DFT results

According to LAK on r2SCAN geometries, a Zn atom (bonded to 4 O; 3.63 Å from the defect) at an O vacancy holding one H (charge +1; as H on metal; the missing O was bonded to 1 In, 1 Ga and 2 Zn; nearest metals Zn at 1.9 Å, Ga at 1.9 Å, In at 2.2 Å, Zn at 2.4 Å and In at 3.4 Å) in In-Ga-Zn oxide (amorphous, 1:1:2 metal atomic ratio) (remark: such values missed their lab check; a learned potential made the glass) has a quadrupole coupling C_Q of ⁶⁷Zn of 15.7 MHz.